Calculated properties

zinc-blende ZnSe (F-43m) by PBE0 → computed band-gap energy 2.98 eV [observed: band gap 2.67 eV (300 K, direct)]
Pt3Zn2Al (P4/mmm) by DFT-r2SCAN → computed band-gap energy 0.00 eV
MgPbSSe (P3m1) by GW (G0W0@LDA) → computed band-gap energy 1.74 eV
rhombohedral Mg2ZrGeO6 (R3) by PBE0@PBE → computed band-gap energy 6.60 eV
orthorhombic NiCu2Al intermetallic (Cmmm), (010) in-plane biaxial strain of -3% by rev-vdW-DF2 → computed band-gap energy 0.00 eV
Al2TeSe (R3m) by PBE0 → computed band-gap energy 2.10 eV
ZrTi3O8 (P-4m2), -2.4% biaxial strain in the (110) plane by revPBE → computed band-gap energy 2.04 eV
monoclinic sodium lithium vanadium oxide (NaLiVO2) (Cm), uniaxial strain ∥ [010]: +1.5% by DFT-PBE → computed band-gap energy 0.00 eV